Computed values

Task: estimate the r²SCAN result for IrTiGe (space group P-62c, No. 190).
Answer: lattice constant a 6.858 Å and lattice constant c 6.826 Å

Task: estimate the LDA result for Ni2SrSb2 (space group P4/nmm, No. 129).
Answer: calculated band gap 0.0 eV

Task: estimate the r²SCAN result for a neutral Hg-on-Cu antisite defect in HgCuF5 (space group P-1, No. 2) (28-atom cell) (remark: doubtful: the moment doesn't fit the electron count, so bands are partly filled on this k-mesh).
Answer: net spin moment of the cell 1.726 μB and largest spin moment on one atom 1.047 μB

Task: estimate the PBEsol result for a neutral Ga-on-Li antisite defect (site 2 of 2) in GaInLi2Te4 (space group I-4, No. 82) (40-atom cell).
Answer: calculated widest gap near the Fermi level 0.855 eV and calculated gap between filled and empty levels 0.545 eV

Task: estimate the r2SCAN+D4 result for a neutral vacant Se site (4-fold site) in K2Se5 (space group C2/m, No. 12) (28-atom cell).
Answer: calculated widest gap near the Fermi level 0.767 eV and calculated gap between filled and empty levels 0.000 eV

Task: estimate the r²SCAN result for Au2Pd2W (space group Cm, No. 8).
Answer: mean distance from Pd to its 12 nearest neighbours 2.821 Å and mean distance from Au to its 12 nearest neighbours 2.830 Å

Task: estimate the vdW-DF-cx result for Pb substituting for Al in Ca2Cu4Zn3Al (space group P-4m2) (1 in 4).
Answer: density of states within about 0.4 eV of the Fermi level 0.451 states/eV per atom

Q: What does r²SCAN give for a slab cut parallel to the (010) plane of Ag2Sr2Ge (about 12 Å thick (on the ordered crystal's own axes))?
A: The density of states within about 0.2 eV of the Fermi level is 0.417 states/eV per atom.

Task: estimate the r2SCAN+D3(BJ)+SOC result for the (110) surface plane of CuTiHf (space group I4mm, No. 107) (6.4 Å film).
Answer: work function 4.0 eV

Task: estimate the r²SCAN result for Sr4Ni3PdSe8 (space group C2/m).
Answer: density 5.261 g/cm³, mean distance to the nearest neighbour 2.553 Å, lattice constant a 15.08 Å, lattice constant b 6.945 Å, lattice constant c 10.50 Å and β of the conventional cell 133.5 °

Task: estimate the r²SCAN result for Zr2Ti5HfO2 (space group I4/mmm, No. 139).
Answer: energy of formation -1.1 eV per atom

Task: estimate the MACE-MPA-0 (machine-learned potential) result for SnAl4GeTe2 (space group I-4, No. 82).
Answer: volume 29 Å³ per atom

Task: estimate the r²SCAN result for the (100) surface of Pb2SnSSe2 (space group Imm2) (4.2 Å film).
Answer: calculated band gap 1.7 eV

Task: estimate the r²SCAN result for a neutral Ag-on-Au antisite defect in Ag2Au (space group I41/amd, No. 141) (24-atom cell).
Answer: mean outward shift of the defect site's first shell of neighbours -0.001 Å and largest shift of a host atom 0.014 Å

Task: estimate the HSE06 result for Ta2C (space group Pnma, No. 62).
Answer: energy of formation -0.8 eV per atom
As measured, Ta2C (α, hexagonal, P-3m1) has a formation enthalpy of -197.6 kJ/mol (298 K).

Task: estimate the HSE06 result for CoCaF4 (space group I41/a, No. 88).
Answer: largest spin moment on one atom 2.688 μB

Q: What does HSE06 give for a neutral Al vacancy in HfPd6Al (space group P4/mmm) (32-atom cell)?
A: The density of states within about 0.4 eV of the Fermi level is 0.411 states/eV per atom.

Q: What does PBEsol give for Y substituting for Hf (6-fold site) in Hf3Si2 (space group P4/mbm, No. 127) (1 in 18)?
A: The density of states within about 0.4 eV of the Fermi level is 0.668 states/eV per atom.

Task: estimate the r²SCAN result for S substituting for O in ScOF (space group P41212, No. 92) (1 in 16).
Answer: substitution energy 4.2 eV

Q: What does r²SCAN give for a neutral Se-on-In antisite defect (site 1 of 3) in a sheet of GaIn7Se8 (32-atom cell)?
A: The height between the outermost atoms is 5.876 Å, the mean outward shift of the defect site's first shell of neighbours is 0.134 Å and the largest shift of a host atom is 0.897 Å.

Q: What does rVV10 give for a neutral vacant W site (next to 3 S and 3 Te) in Mo2W2S5Te3 (space group P3m1, No. 156) (48-atom cell, from the pure elements)?
A: The defect formation energy is 2.5 eV.

Task: estimate the PET-MAD-S 1.6 (machine-learned potential) result for a neutral Sc-on-In antisite defect (4-fold site) in In2ScS4 (space group Imma, No. 74) (28-atom cell, from the pure elements).
Answer: defect formation energy -3.0 eV

Task: estimate the PBEsol result for a neutral Na-on-K antisite defect in TiNaK2OF5 (space group I4mm, No. 107) (30-atom cell, from the pure elements).
Answer: defect formation energy 0.7 eV

Task: estimate the PET-MAD-S 1.6 (machine-learned potential) result for AlAuSr2 (space group R3m, No. 160) (remark: without LO-TO splitting).
Answer: top optical phonon 264 cm⁻¹

Task: estimate the r²SCAN result for the (001) surface of CrGe2 (space group Pnma) (12.3 Å film) (remark: doubtful: this method may have relaxed the cell to another structure than the given one).
Answer: net moment 0.5 μB per atom

Task: estimate the r²SCAN result for the (001) surface of Ti2Ni3 (space group Cmcm) (4.3 Å film).
Answer: density of states within about 0.2 eV of the Fermi level 0.922 states/eV per atom

Q: What does r²SCAN give for RhTa2Ti8 (space group P-1, No. 2)?
A: The lattice constant a is 4.530 Å, the lattice constant b is 5.362 Å and the lattice constant c is 7.956 Å.

Q: What does PET-OMat-S (machine-learned potential) give for the (010) surface plane of Ge2Sb2SeTe4 (space group Cm, No. 8) (8.9 Å film)?
A: The surface energy is 0.1 J/m².

Task: estimate the r²SCAN result for Cl substituting for Se (site 1 of 2) in Pd3CuSe6 (space group R3) (1 in 24).
Answer: substitution energy -0.4 eV

Q: What does r²SCAN give for Al substituting for Fe in FeF2 (space group Pa-3, No. 205) (1 in 16)?
A: The substitution energy is -6.2 eV.

Q: What does BEEF-vdW give for TaMo3Se6Te2 (space group P3m1)?
A: The density of states within about 0.4 eV of the Fermi level is 0.270 states/eV per atom, the spin polarisation near the Fermi level is -1.73 % and the largest spin moment on one atom is 0.198 μB.

Q: What does r2SCAN+D3(BJ) give for a sheet of AsP (space group P3m1) (4 layers) (remark: doubtful: the smearing may have much effect on the result)?
A: The ionization potential is 5.6 eV.